First-principles data

At the r2SCAN with HSE06 band edges level, Ta2Si on Si(001), with segregated B (remark: this method failed its lab check) shows an electron injection barrier of 0.36 eV and a hole injection barrier of 0.76 eV.
At the DFT-r2SCAN level, Pd_Ti substitutional defect at the Si(111)/C49-TiSi2(131) interface (1.3×10¹⁴ cm⁻²) (remark: another sort of site lies lower; a nearly equal site gives another shift; an idealized interface; this method failed its lab check) shows an electron Schottky barrier height of 0.55 eV and a SBH for holes of 0.23 eV.
At the r2SCAN+rVV10 with HSE06 band edges level, hexagonal CuAlO2(10-10) covered by cubic ZrRh3(100) (remark: this method failed a lab check: a barrier's change between two metals on one substrate) shows an electron injection barrier of 1.75 eV and a hole injection barrier of 1.75 eV.
At the r2SCAN with HSE06 band edges level, AlGaN2(0001) contacted by TaCr2 (remark: this method failed its lab check) shows an electron injection barrier of 1.48 eV and a hole injection barrier of 2.70 eV.
According to r2SCAN with HSE06 band edges, β-Ga2O3(001) contacted by Pd2Ga (remark: this method failed its lab check) has an electron injection barrier of 1.41 eV and a hole injection barrier of 2.78 eV.
According to DFT-HSE06, As substituting for Si at the Mo(110)/4H-SiC(0001) interface (1.22×10¹⁴ cm⁻²) (remark: the cell has a built-in field; a lone dopant may differ; an idealized interface; the same calculation in r2SCAN failed its lab check on Si and Ge) has an electron Schottky barrier height of 1.88 eV and a SBH for holes of 1.26 eV.
According to r2SCAN+rVV10 with HSE06 band edges, P6/mmm LaGa2(0001) on Pna21 MgSiN2(010) (remark: this method failed a lab check: a barrier's change between two metals on one substrate) has an electron injection barrier of 2.89 eV and a hole injection barrier of 2.70 eV.
At the r2SCAN with HSE06 band edges level, AlGaAs2(001) contacted by Pt3Si (remark: this method failed its lab check) shows an electron injection barrier of 0.81 eV and a hole injection barrier of 0.92 eV.